DFT results

Compound  Symmetry  Method  Remark  Formation energy [eV/atom]
PtMo2S3Se3  P3m1  r²SCAN  doubtful: it includes the strain energy of another functional's geometry  -0.5
PbCd2STe2  #156  PBEsol+SOC  -  -0.3
Ta4Nb3V  #123  r²SCAN  -  0.0
NaRbBi2Se4  C2  r²SCAN+D3(BJ)-ATM  doubtful: it includes the strain energy of another functional's geometry  -0.8